DFT (r2SCAN) predicts that CsRbIn2O2 (Cm) has a lowest optical-branch frequency at the BZ center (negative for an imaginary mode) of 49.79 1/cm, an average high-frequency dielectric constant of 5.048 and a mean long-wavelength refractive index of 2.247.

PET-OMAD-S (machine-learned potential) gives tetragonal SrB₂C₂ (I4/mcm, No. 140) a lowest optical-branch frequency at the BZ center (negative for an imaginary mode) of 146.0 1/cm, a mean κ_lat (T = 300 K) of 30.94 W m⁻¹ K⁻¹, a basal-plane (⊥ c) lattice thermal conductivity at room temperature of 41.11 W m⁻¹ K⁻¹, a lattice thermal conductivity in the c direction at room temperature of 10.61 W m⁻¹ K⁻¹ and an average lattice thermal conductivity of the isotopically pure crystal at room temperature of 33.63 W m⁻¹ K⁻¹.

DFT (PBEsol) gives tetragonal YGaOSe₂ (P4/nmm, No. 129) (lattice fixed to that of YInOSe₂) a lowest optical-branch frequency at the BZ center (negative for an imaginary mode) of -118.8 1/cm.

DFT (r2SCAN) predicts that tetragonal ordered Cd₀.₂Zn₀.₈Se (I-4m2, No. 119) has a lowest optical-branch frequency at the BZ center (negative for an imaginary mode) of 41.46 1/cm.

SevenNet-l3i5 (machine-learned potential) gives tetragonal Rh₂AgCu₃ (P4/mmm, No. 123) (remark: doubtful: it relaxed to a cell whose proportions differ from the given one's by over 8%) a lowest optical-branch frequency at the BZ center (negative for an imaginary mode) of 86.53 1/cm.

DFT (r2SCAN) gives tetragonal InAl₂PAs₂ (I-4m2, No. 119) (-2% uniaxial deformation along [110]) a lowest optical-branch frequency at the BZ center (negative for an imaginary mode) of 67.44 1/cm, a mean κ_lat (T = 300 K) of 21.81 W m⁻¹ K⁻¹, a basal-plane (⊥ c) lattice thermal conductivity at room temperature of 25.59 W m⁻¹ K⁻¹ and an average lattice thermal conductivity of the isotopically pure crystal at room temperature of 21.85 W m⁻¹ K⁻¹.

DFT (PBEsol) gives orthorhombic ordered V₃Mo₀.₅W₁.₅ (Amm2, No. 38) a lowest optical-branch frequency at the BZ center (negative for an imaginary mode) of 91.81 1/cm.

DFT (PBEsol) predicts that trigonal RbCaSbI₆ (P312, No. 149) has a lowest optical-branch frequency at the BZ center (negative for an imaginary mode) of 11.20 1/cm.

MACE-MPA-0 (machine-learned potential) predicts that hexagonal InFeO₃ (under 6 GPa) (remark: not the ground state) has a lowest optical-branch frequency at the BZ center (negative for an imaginary mode) of 75.17 1/cm.

DFT (r2SCAN) gives Ni5Al (Cmmm) (-1.5% uniaxial strain along [001]) a lowest optical-branch frequency at the BZ center (negative for an imaginary mode) of 183.2 1/cm.

hybrid DFT (HSE06) gives rhombohedral Pb₄SSe₂Te (R3m, No. 160) (under 4 GPa) a lowest optical-branch frequency at the BZ center (negative for an imaginary mode) of 41.37 1/cm.

r²SCAN+D3(BJ) predicts that rhombohedral Ge₃SeS₅ (R3, No. 146) has a lowest optical-branch frequency at the BZ center (negative for an imaginary mode) of 103.3 1/cm.